DFT results

[HSE06] wurtzite GaN, indium–manganese complex (InGa–MnGa), charge +1, spin 3/2, about C1 symmetry, nucleus: N with 1 Mn at 1.88 Å and 3 Ga at 1.99 to 2.01 Å, 1.88 Å from the atom with the most spin: principal ¹⁴N hyperfine value (smallest in size) = -0.65 MHz, principal ¹⁴N hyperfine value (middle in size) = -2.06 MHz, principal ¹⁴N hyperfine value (largest in size) = -8.21 MHz, core-polarization part of the isotropic ¹⁴N hyperfine coupling = 1.89 MHz